DFT results

According to r²SCAN+rVV10, monoclinic Sb₃O₆B (0 0 1) [P2₁, monoclinic] has a surface energy σ of 0.1 J/m2.

At the r²SCAN+rVV10 level, the (150) surface of HgZn2Be7Te10 [C2] shows a surface energy σ of 0.5 J/m2.

At the r2SCAN level, monoclinic Ga₄In₆Sc₂Bi₄O₂₁ (0 0 1) [Cm, monoclinic] shows a surface energy σ of 0.5 J/m2.

At the r2SCAN level, orthorhombic AlGa₂Lu (1 1 0) [Cmcm, orthorhombic] shows a surface energy σ of 1.1 J/m2.

According to r2SCAN, monoclinic W₂Gd₂O₉ (1 0 1) [P2₁/c, monoclinic] has a surface energy σ of 0.9 J/m2.

At the r²SCAN+rVV10 level, cubic CdCaSi (3 3 1) [F4̄3m, cubic] shows a surface energy σ of 0.8 J/m2.

At the r2SCAN level, tetragonal Ga₈Fe₁₇MnTa₆ (1 1 0) [I4mm, tetragonal] shows a surface energy σ of 2.4 J/m2.

At the PBEsol level, hexagonal ZrInY₂N₂ (101̄1) [P6₃/mmc, hexagonal] shows a surface energy σ of 1.4 J/m2.